Calculated properties

* MgCd4Se5 [I-4], (100) surface, 4.8 Å film: r2SCAN ionization energy 6.1 eV
* HgGeSe(110) slab [Pmn2$_{1}$], 9.9 Å thick film: HSE12 ionization energy 5.0 eV
* ZrS$_{2}$Br$_{2}$, 2D sheet: HISS ionization energy 7.2 eV
* WTiO$_{5}$(010) slab [Cm], 9.4 Å thick film: HISS ionization energy 8.2 eV
* BiSbSe$_{2}$Te [R3m], 2D sheet, 1L: r2SCAN+D4 ionization energy 5.8 eV
* ordered ZrSe$_{0.5}$Te$_{1.5}$, 2D sheet: WC ionization energy 5.0 eV
* LaOAt, Se dopant on an O site in a sheet, substituted fraction x = 1/8: HSE12 ionization energy 6.6 eV
* PtOF$_{2}$, 2D sheet: PBEsol ionization energy 8.8 eV
* NbNaK$_{2}$Se$_{4}$(001) slab [I$\bar{4}$2m], 10.9 Å thick film: LDA ionization energy 5.5 eV
* Mg2GaGe [P21/m], (010) surface, 4.0 Å film: r2SCAN+SOC ionization energy 4.0 eV
* Ruddlesden-Popper TiSr$_{2}$O$_{4}$(001) slab [I4/mmm], 6.3 Å thick film: PBEsol ionization energy 4.0 eV
* ordered Mg$_{0.5}$Cd$_{0.5}$S(010) slab [Cm], 4.1 Å thick film: HSE06 ionization energy 7.0 eV
* CdClI, F dopant on a Cl site in a sheet, substituted fraction x = 1/12: LDA (remark: doubtful) ionization energy 6.2 eV
* ordered Mg$_{0.25}$Hg$_{0.25}$Zn$_{0.5}$Te(11$\bar{2}$0) slab [P3m1], 11.0 Å thick film: PBEsol ionization energy 5.2 eV
* NiY$_{2}$BaO$_{5}$(100) slab [Immm], 5.6 Å thick film: HSE06 (remark: not the ground state) ionization energy 4.8 eV
* ordered Sn$_{0.5}$Ge$_{0.25}$Si$_{0.25}$(010) slab [Pm], 10.6 Å thick hydrogen-passivated film: LDA ionization energy 4.6 eV
* SnGa$_{2}$CdO$_{6}$(001) slab [C2/c], 5.5 Å thick film: LDA ionization energy 6.4 eV
* ordered Rb$_{2}$S$_{0.5}$Se$_{0.5}$(101) slab [P4/mmm], 13.5 Å thick film: r2SCAN ionization energy 3.1 eV
* InP(001) slab [P4$_{2}$/mnm], 18.7 Å thick film: WC ionization energy 5.1 eV; vs experimental value: InP (F-43m): ionisation energy = 5.7 eV (sum of gap and electron affinity)
* GeAsSe [C2/m], 2D sheet, 2L: r2SCAN+D3(BJ) ionization energy 4.9 eV
* ZrSSe [P2/m], 2D sheet, 1L: HISS ionization energy 6.8 eV
* ordered Mg$_{0.5}$Zn$_{0.5}$Se(010) slab [Pmc2$_{1}$], 21.3 Å thick film: PBEsol ionization energy 5.9 eV
* Pb4SnS5 [I4/m], (110) surface, 13.1 Å film: WC ionization energy 4.4 eV
* VBaF$_{6}$(11$\bar{2}$0) slab [R$\bar{3}$m], 11.1 Å thick film: HSE06 ionization energy 8.1 eV
* AcSCl(110) slab [F$\bar{4}$3m], 22.1 Å thick film: TASK ionization energy 5.1 eV
* SnRhTe(100) slab [P2$_{1}$/c], 11.8 Å thick film: r2SCAN ionization energy 5.0 eV
* SrFeO6I [P312], (11-20) surface, 5.2 Å film: r2SCAN+rVV10 (remark: not the ground state) ionization energy 6.3 eV
* CaBa$_{2}$B$_{2}$S$_{6}$(100) slab [C2/m], 9.9 Å thick film: HSE06 ionization energy 4.9 eV
* AgZnVO4 [I-4], (100) surface, 7.6 Å film: PBEsol ionization energy 6.9 eV
* InAuTe$_{2}$(100) slab [P2$_{1}$], 6.8 Å thick film: PBEsol ionization energy 5.4 eV
* MgCu2SiSSe3 [Cm], (010) surface, 7.9 Å film: SCAN+rVV10 ionization energy 5.7 eV
* ordered In$_{0.8}$Al$_{0.2}$P(100) slab [I$\bar{4}$m2], 8.2 Å thick film: PBEsol ionization energy 5.3 eV